Calculated properties

compound  system  method  remark  strongest-binding-site segregation energy, relative to the most stable site in bulk Mo (negative if bound) [eV]
Ni at the Σ5 (310)[001] symmetric tilt grain boundary in bcc Mo  1.27 solute atoms per nm²  RPBE  the same calculation in r2SCAN missed its lab check  -0.67